Computed values

In the lab, MgO (Fm-3m) shows an ionisation energy of 6.7 eV (MIES). With DFT-PBE, we obtain for the rock-salt magnesia(1 1 0) surface (19.3 Å slab) an ionization potential (IP) of 4.66 eV. With DFT-PBEsol, we obtain for a nanosheet of SnPbSSe a mixing energy relative to isostructural Sn<sub>2</sub>SSe and Pb<sub>2</sub>SSe sheets of -0.777 meV per atom. Calculations on O substituting for N (site 1 of 4) in Ti3Mo3C2N4 in P3m1 (8.33% O) with DFT (r2SCAN) yield a density of states within about 0.4 eV of the Fermi energy of 0.425 states/eV per atom. With SevenNet-0 (machine-learned potential), we obtain for the (100) surface of VNbS4 in Cmmm (4.1 Å film) an E<sub>surf</sub> of 0.67 J/m2. Experiment gives Al (fcc, Fm-3m) a mean surface energy of 1.169 J/m² (polycrystal, ultrasonic measurement). With DFT-PBE, we obtain for the (111) surface of Al in Fm-3m (20.9 Å film) an E<sub>surf</sub> of 0.86 J/m2. Experimentally, bulk MgSe (zinc blende, F-43m) has a band gap of 4.05 eV (300 K). With HSE06@PBE, we obtain for the wurtzite magnesium selenide(10-10) surface (14.6 Å slab) a computed band-gap energy of 3.55 eV. With PBE+D3, we obtain for the (11-20) surface of ZnSnN2 in P-6m2 (7.3 Å film) a computed band-gap energy of 0.00 eV. With DFT-PBE, we obtain for WAu in Pm-3m (remark: doubtful: the cell and its end members may not have kept one structure) a ΔE<sub>mix</sub> vs. Im-3m W and Im-3m Au of 786.3 meV per atom.